First-principles data

Within r2SCAN, Ca$_2$SnO$_4$ (Imma) is found to have a maximum phonon frequency of 679 cm⁻¹, a highest longitudinal-optic mode frequency at the Brillouin zone centre of 679 cm⁻¹, an average phonon wavenumber of 331 cm⁻¹, a Θ$_D$ from the first moment of the phonon DOS of 636 K, a widest gap in the phonon density of states of 0 cm⁻¹ and a vibrational energy at 0 K of 61.6 meV per atom.
Within r²SCAN+rVV10, C4H4Li2O6 (C2221) is found to have a maximum phonon frequency of 3262 cm⁻¹, a highest longitudinal-optic mode frequency at the Brillouin zone centre of 3262 cm⁻¹, an average phonon wavenumber of 909 cm⁻¹, a Θ$_D$ from the first moment of the phonon DOS of 1743 K, a widest gap in the phonon density of states of 1341 cm⁻¹ and a vibrational energy at 0 K of 169.0 meV per atom.
BaNdCuO$_2$(BO$_3$) (P4bm) was studied in r2SCAN, where its maximum phonon frequency equals 1324 cm⁻¹, its highest longitudinal-optic mode frequency at the Brillouin zone centre equals 1318 cm⁻¹, its average phonon wavenumber equals 382 cm⁻¹, its Θ$_D$ from the first moment of the phonon DOS equals 732 K, its widest gap in the phonon density of states equals 282 cm⁻¹ and its vibrational energy at 0 K equals 71.0 meV per atom.
C$_4$H$_{14}$F$_5$N$_2$Sc (Ibam) was studied in r²SCAN+rVV10, where its maximum phonon frequency equals 3492 cm⁻¹, its highest longitudinal-optic mode frequency at the Brillouin zone centre equals 3492 cm⁻¹, its average phonon wavenumber equals 1178 cm⁻¹, its Θ$_D$ from the first moment of the phonon DOS equals 2260 K, its widest gap in the phonon density of states equals 1305 cm⁻¹ and its vibrational energy at 0 K equals 219.1 meV per atom.
Ti$_5$Ge$_3$ (P6$_3$/mcm) was studied in r2SCAN, where its maximum phonon frequency equals 378 cm⁻¹, its average phonon wavenumber equals 217 cm⁻¹, its Θ$_D$ from the first moment of the phonon DOS equals 416 K, its widest gap in the phonon density of states equals 0 cm⁻¹, its vibrational energy at 0 K equals 40.3 meV per atom and its constant-volume specific heat (Cv, 298 K) equals 0.396 kJ/(kg K).
RbUO$_3$Cl (P2$_1$/m) was studied in r2SCAN, where its maximum phonon frequency equals 909 cm⁻¹, its highest longitudinal-optic mode frequency at the Brillouin zone centre equals 909 cm⁻¹, its average phonon wavenumber equals 258 cm⁻¹, its Θ$_D$ from the first moment of the phonon DOS equals 495 K, its widest gap in the phonon density of states equals 163 cm⁻¹ and its vibrational energy at 0 K equals 48.0 meV per atom.
Within r2SCAN, Al4SnS7 (Pc) is found to have a maximum phonon frequency of 527 cm⁻¹, a highest longitudinal-optic mode frequency at the Brillouin zone centre of 527 cm⁻¹, an average phonon wavenumber of 264 cm⁻¹, a Θ$_D$ from the first moment of the phonon DOS of 507 K, a widest gap in the phonon density of states of 22 cm⁻¹ and a vibrational energy at 0 K of 49.2 meV per atom.
MgZn2S3 (Imm2) was studied in r2SCAN, where its maximum phonon frequency equals 404 cm⁻¹, its highest longitudinal-optic mode frequency at the Brillouin zone centre equals 404 cm⁻¹, its average phonon wavenumber equals 225 cm⁻¹, its Θ$_D$ from the first moment of the phonon DOS equals 432 K, its widest gap in the phonon density of states equals 17 cm⁻¹ and its vibrational energy at 0 K equals 41.9 meV per atom.
Within r2SCAN, Na$_2$P$_2$S$_6$ (P2$_1$/m) is found to have a maximum phonon frequency of 693 cm⁻¹, a highest longitudinal-optic mode frequency at the Brillouin zone centre of 693 cm⁻¹, an average phonon wavenumber of 245 cm⁻¹, a Θ$_D$ from the first moment of the phonon DOS of 470 K, a widest gap in the phonon density of states of 107 cm⁻¹ and a vibrational energy at 0 K of 45.6 meV per atom.
Within r2SCAN, monoclinic Dy2O3 (C2/m) is found to have a maximum phonon frequency of 633 cm⁻¹, a highest longitudinal-optic mode frequency at the Brillouin zone centre of 632 cm⁻¹, an average phonon wavenumber of 300 cm⁻¹, a Θ$_D$ from the first moment of the phonon DOS of 576 K, a widest gap in the phonon density of states of 0 cm⁻¹ and a vibrational energy at 0 K of 55.9 meV per atom. In experiments on Dy2O3 (Mn2O3 type, Ia-3), the Debye temperature is 377.9 K (polycrystal, 298 K, from elastic constants).
Within r2SCAN, MnGa2AlS6 (C2/c) (remark: may be too low, without LO-TO splitting) is found to have a maximum phonon frequency of 417 cm⁻¹.
Within r²SCAN+rVV10, BaPb2(CO3)2F2 (R-3m) is found to have a maximum phonon frequency of 1516 cm⁻¹, a highest longitudinal-optic mode frequency at the Brillouin zone centre of 1516 cm⁻¹, an average phonon wavenumber of 430 cm⁻¹, a Θ$_D$ from the first moment of the phonon DOS of 825 K, a widest gap in the phonon density of states of 334 cm⁻¹ and a vibrational energy at 0 K of 80.0 meV per atom.
ZrPN3 (C2/c) was studied in r2SCAN, where its maximum phonon frequency equals 1185 cm⁻¹, its highest longitudinal-optic mode frequency at the Brillouin zone centre equals 1149 cm⁻¹, its average phonon wavenumber equals 512 cm⁻¹, its Θ$_D$ from the first moment of the phonon DOS equals 983 K, its widest gap in the phonon density of states equals 113 cm⁻¹ and its vibrational energy at 0 K equals 95.3 meV per atom.
Ni$_2$PdTiO$_6$ (R3) was studied in r²SCAN+U, where its maximum phonon frequency equals 724 cm⁻¹, its highest longitudinal-optic mode frequency at the Brillouin zone centre equals 709 cm⁻¹, its average phonon wavenumber equals 369 cm⁻¹, its Θ$_D$ from the first moment of the phonon DOS equals 708 K, its widest gap in the phonon density of states equals 35 cm⁻¹ and its vibrational energy at 0 K equals 68.7 meV per atom.
Within r²SCAN+rVV10, YCuTe$_2$ (P3m1) is found to have a maximum phonon frequency of 207 cm⁻¹, a highest longitudinal-optic mode frequency at the Brillouin zone centre of 205 cm⁻¹, an average phonon wavenumber of 118 cm⁻¹, a Θ$_D$ from the first moment of the phonon DOS of 226 K, a widest gap in the phonon density of states of 0 cm⁻¹ and a vibrational energy at 0 K of 21.9 meV per atom.
Within r2SCAN, Zr2NiAs2 (P63/mmc) is found to have a maximum phonon frequency of 335 cm⁻¹, an average phonon wavenumber of 181 cm⁻¹, a Θ$_D$ from the first moment of the phonon DOS of 347 K, a widest gap in the phonon density of states of 0 cm⁻¹, a vibrational energy at 0 K of 33.6 meV per atom and a constant-volume specific heat (Cv, 298 K) of 0.297 kJ/(kg K).
TiMoC$_2$ (R3m) was studied in r2SCAN, where its maximum phonon frequency equals 739 cm⁻¹, its average phonon wavenumber equals 452 cm⁻¹, its Θ$_D$ from the first moment of the phonon DOS equals 867 K, its widest gap in the phonon density of states equals 92 cm⁻¹, its vibrational energy at 0 K equals 84.0 meV per atom and its constant-volume specific heat (Cv, 298 K) equals 0.402 kJ/(kg K).
Sr$_3$Al$_2$Si$_2$ (Immm) was studied in r2SCAN, where its maximum phonon frequency equals 400 cm⁻¹, its average phonon wavenumber equals 177 cm⁻¹, its Θ$_D$ from the first moment of the phonon DOS equals 339 K, its widest gap in the phonon density of states equals 17 cm⁻¹, its vibrational energy at 0 K equals 32.9 meV per atom and its constant-volume specific heat (Cv, 298 K) equals 0.435 kJ/(kg K).
Within r2SCAN, KMoO$_2$(AsO$_4$) (Pnma) is found to have a maximum phonon frequency of 1012 cm⁻¹, a highest longitudinal-optic mode frequency at the Brillouin zone centre of 1012 cm⁻¹, an average phonon wavenumber of 385 cm⁻¹, a Θ$_D$ from the first moment of the phonon DOS of 739 K, a widest gap in the phonon density of states of 219 cm⁻¹ and a vibrational energy at 0 K of 71.7 meV per atom.
Ag$_2$Zn$_2$F$_7$ (Fd-3m) was studied in r2SCAN (remark: has imaginary modes; may be too low, without LO-TO splitting), where its maximum phonon frequency equals 512 cm⁻¹.
BaIn$_2$Te$_2$S$_2$ (Cccm) was studied in r²SCAN+rVV10, where its maximum phonon frequency equals 321 cm⁻¹, its average phonon wavenumber equals 134 cm⁻¹, its Θ$_D$ from the first moment of the phonon DOS equals 258 K, its widest gap in the phonon density of states equals 33 cm⁻¹, its vibrational energy at 0 K equals 25.0 meV per atom and its constant-volume specific heat (Cv, 298 K) equals 0.243 kJ/(kg K).
Within r²SCAN+rVV10, Pb$_2$PdBr$_6$ (P2$_1$/c) is found to have a maximum phonon frequency of 250 cm⁻¹, a highest longitudinal-optic mode frequency at the Brillouin zone centre of 250 cm⁻¹, an average phonon wavenumber of 98 cm⁻¹, a Θ$_D$ from the first moment of the phonon DOS of 188 K, a widest gap in the phonon density of states of 53 cm⁻¹ and a vibrational energy at 0 K of 18.2 meV per atom.
HoNiC$_2$ (Amm2) was studied in r2SCAN, where its maximum phonon frequency equals 1362 cm⁻¹, its average phonon wavenumber equals 390 cm⁻¹, its Θ$_D$ from the first moment of the phonon DOS equals 749 K, its widest gap in the phonon density of states equals 642 cm⁻¹, its vibrational energy at 0 K equals 72.6 meV per atom and its constant-volume specific heat (Cv, 298 K) equals 0.302 kJ/(kg K).
L10 TiGa was studied in r2SCAN, where its maximum phonon frequency equals 331 cm⁻¹, its average phonon wavenumber equals 195 cm⁻¹, its Θ$_D$ from the first moment of the phonon DOS equals 375 K, its widest gap in the phonon density of states equals 0 cm⁻¹, its vibrational energy at 0 K equals 36.3 meV per atom and its constant-volume specific heat (Cv, 298 K) equals 0.392 kJ/(kg K).